Calculated properties

Nb₄WSi₃ (I4/mcm, No. 140) by PBE → E_f -0.60 eV/atom
CoMnF₄ (C2/m, No. 12) by r²SCAN+U → E_f -2.59 eV/atom
W9H11 (R-3m) by r2SCAN → E_f 0.21 eV/atom
Ti₄Co₃Cu (Im3̄m, No. 229) by r2SCAN → E_f -0.31 eV/atom
BeGeF4 (P-1) by r²SCAN+rVV10 → E_f -2.83 eV/atom
Ta6C5 (C2/m) by PBE → E_f -0.64 eV/atom
MnPdO3 (R-3) by r²SCAN+U → E_f -1.21 eV/atom
BaUS3 (Pnma) by PBE → E_f -1.75 eV/atom
LiDFP (LiPO₂F₂) (P4̄2₁m, No. 113) by r2SCAN → E_f -2.68 eV/atom
KLi₂YBi₂ (P3̄m1, No. 164) by r2SCAN → E_f -0.79 eV/atom
Y₂Se₂S (P2₁/m, No. 11) by HSE06 → E_f -2.16 eV/atom
Cd₃Sb₅O₁₄ (P1, No. 1) by r2SCAN → E_f -1.46 eV/atom